[DFT-PBEsol] Co1 I10 Y6 [No. 2], neutral Y_I defect (site 3 of 5), 34-atom cell, chemical potentials of the pure elements: formation energy = 4.07 eV
[DFT-PBEsol] O3 Pt1 Sr1 (11-20) surface [No. 148], slab thickness = 11.1 Å: electron affinity χ = 4.03 eV
[vdW-DF3-opt1] K1 P2 Rh2 (101) surface [No. 139], slab thickness = 11.1 Å (remark: doubtful: it includes the strain energy of another functional's geometry): surface energy σ = 1.17 J/m2
[DFT-PBEsol] ordered BaSe0.5Te0.5 (010) surface [No. 59], slab thickness = 10.2 Å: electron affinity χ = 2.62 eV
[HSE06+D3] As1 Nb1 O4 [No. 2], 2D sheet, 2-layer-thick film: cleavage energy = 0.19 J/m2
[DFT-HSE06] Ag4 Co1 Sc5 [No. 123] (remark: doubtful: it includes the strain energy of another functional's geometry): formation energy from the elements = -0.33 eV atom⁻¹
[DFT-PBEsol] Y4Ga2N, (001) film, about 15 Å thick (on the ordered crystal's own axes), with Dy for the outermost Y: computed band-gap energy = 0.00 eV
[DFT-r2SCAN] Bi2 La1 Pd1, slab model of the (101) surface, approximately 8 Å thick, indexed in the ordered unit cell, with As on the outermost Bi sites: computed band-gap energy = 0.00 eV
[r²SCAN+SOC] As1 Cu3 Pd4 [No. 139], neutral V_Cu defect (next to 4 As, 2 Cu and 8 Pd), calculated in a cell of 32 atoms: DOS within ~0.4 eV of EF = 0.392 states/eV per atom
[DFT-r2SCAN] Zn2SSe [Pmc21]: lattice constant a = 3.904 Å, unit cell dimension b = 6.770 Å, lattice parameter c = 12.78 Å
[DFT-r2SCAN] Ac2 Co1 Cu1 O6 [No. 12] (remark: doubtful): DOS within ~0.4 eV of EF = 0.178 states/eV per atom, spin polarisation of the electronic states near the Fermi level = -24.39 %, maximum atom-resolved spin moment = 2.610 Bohr magnetons
[r²SCAN+rVV10] I5 Na4 Tl1 (010) surface [No. 71], slab thickness = 13.2 Å: electron affinity χ = 1.95 eV
[DFT-PBEsol] U3Pt3Sn4 [I-43d], Au substituting for Pt, 8.33% Au (remark: not the ground state): DOS within ~0.4 eV of EF = 2.084 states/eV per atom, spin polarisation of the electronic states near the Fermi level = 47.56 %, total magnetic moment per cell = 10.18 Bohr magnetons, maximum atom-resolved spin moment = 1.220 Bohr magnetons
[LAK] defect chalcopyrite manganese selenogallate, Ge_Ga defect (site 2 of 2), Ge doping level: 25%: total magnetic moment per cell = 9.002 Bohr magnetons, maximum atom-resolved spin moment = 4.337 Bohr magnetons
[HISS] VPd3 [P63/mmc], (0001) surface, 8.8 Å film (remark: doubtful: the cells may be in different spin or electronic states, so their differences needn't come from the stated change): vacuum work function = 4.64 eV
[r²SCAN+rVV10] B2 Fe1 Mn1 [No. 38]: formation energy from the elements = -0.42 eV atom⁻¹
[DFT-HSE06] NiAuSn8Sb10 [Cmmm] (remark: doubtful: the cell and its end members may not have kept one structure): formation energy referenced to the I4/mmm phases of AuSn4Sb5 and NiSn4Sb5 = 2.493 meV per atom
[DFT-HSE06] potassium manganese trichloride [No. 140], neutral V_K defect, calculated in a cell of 30 atoms: computed largest gap near EF = 2.993 eV, computed HOMO-LUMO gap = 0.252 eV, total magnetic moment per cell = 1 Bohr magnetons, maximum atom-resolved spin moment = 4.484 Bohr magnetons
[B3LYP] C1 Cs1 O3 [No. 167] (remark: doubtful: a missing or small moment may come from starting with too little spin, or none): computed largest gap near EF = 5.739 eV
[DFT-HSE06] Nb1 Pt2 S1 Se2 Te3 [No. 8] (remark: doubtful: it includes the strain energy of another functional's geometry): formation energy from the elements = -0.48 eV atom⁻¹
[AM05] Cu1 S6 Se1 Sn1 Y3 [No. 1], dopant pair: middle (remark: doubtful: it includes the strain energy of another functional's geometry): pair association energy (negative favors association) = -0.021 eV
[DFT-PBEsol] B1 Mn1 Si1 (010) surface [No. 11], slab thickness = 7.1 Å: DOS within ~0.2 eV of EF = 0.514 states/eV per atom, spin polarisation of the electronic states near the Fermi level = -0.50 %, maximum atom-resolved spin moment = 1.531 Bohr magnetons
[DFT (LDA)] ordered Si0.5Sn0.5 [No. 164]: computed HOMO-LUMO gap = 0.181 eV
[DFT-PBEsol] hcp elemental cadmium, neutral C_i defect, 36-atom cell, chemical potentials of the pure elements (remark: doubtful: it relaxed to a cell whose proportions differ from the given one's by over 8%): formation energy = 3.59 eV